Computed values

We ran r²SCAN ΔSCF on HSE06 geometries on an O atom (bonded to 3 Hf at 2.02 to 2.09 Å; 2.5 Å from the defect's centre; 3.3 Å into the monoclinic HfO2 from the interface) at an O vacancy (charge -1; spin moment 1 μB; 2.5 Å into the monoclinic HfO2 from the interface) in a stack of monoclinic HfO2(001) on amorphous SiO2 (remark: atoms' shifts narrowly missed their lab check; one small model of the interface; the mean of any spin-split line) and found that its O 1s core-level shift relative to the same atom in the defect-free structure is -0.32 eV.

We ran HSE06 ΔSCF on r²SCAN geometries on Ba substituting for Hf paired with Ba substituting for Hf (Ba$_{Hf}$–Ba$_{Hf}$) in monoclinic hafnium oxide [No. 14] (charge 0, on the O site with 3 Hf at 2.04 to 2.14 Å, atom: O with 1 O at 1.46 Å, 2 Hf at 2.04 to 2.64 Å and 2 Ba at 2.59 to 2.65 Å, part of the defect) (remark: such values missed their lab check) and found that its ΔE$_{B}$(O 1s) relative to the perfect-crystal O site average is 2.52 eV.

When an O atom (in CO; bonded to C, and to 2 Ta of the surface) of the adsorbed product of the step Mo(CO)6 → Mo(CO)5* + CO* on bare (110)-oriented tantalum surface (surface concentration Γ = 0.81 nm⁻²) is calculated with r²SCAN ΔSCF on r²SCAN+rVV10 geometries (remark: not checked against measurements; the product may have lower forms), the core-level shift (CLS) of O 1s, after addition of the surface's pre-adsorption work function, with respect to O bound to C in the free hexacarbonylmolybdenum(0) molecule is -3.25 eV, the initial-state part of the O 1s shift (relative to O bonded to C in gaseous hexacarbonylmolybdenum, after adding the adsorbate-free surface's work function) is -0.34 eV and the final-state (screening) part of the O 1s shift (relative to O bonded to C in gaseous hexacarbonylmolybdenum, after adding the adsorbate-free surface's work function) is -2.91 eV.

We ran PBEsol ΔSCF on r²SCAN+rVV10 geometries on an O atom (in C3NiO3; bonded to C; O-C 1.14 Å) of the adsorbed product of the step Ni(CO)4 → Ni(CO)3* + CO* on bare (111)-oriented iridium surface (surface concentration Γ = 0.98 nm⁻²) (remark: not checked against measurements; the product may have lower forms; a charge-transfer final state, so the main line may lie higher) and found that its ΔBE(O 1s) vs. O bonded to C in Ni(CO)$_{4}$(g) (adsorbate-free surface work function Φ added) is -2.13 eV.